Simulation summary

Compound & Space group & System & Functional & Remark & Top optical phonon [cm⁻¹] & expt. \\
\hline
CuAu-ordered InGaSb$_2$ & - & +1.6% uniaxial strain parallel to [100] & PBEsol & without LO-TO splitting & 202 & - \\
rutile VO2 & P42/mnm & - & PBEsol & without LO-TO splitting & 704 & VO2 (low-temperature phase, P21/c): highest zone-centre phonon 710 cm⁻¹ (infrared-active, E perpendicular to a_m, infrared spectroscopy) \\
GaSbSeTe$_2$ & - & two-dimensional (2D) nanosheet & MACE-MPA-0 (machine-learned potential) & without LO-TO splitting & 181 & - \\
MgCdZnO3 & P3m1 & - & MACE-MPA-0 (machine-learned potential) & without LO-TO splitting & 558 & - \\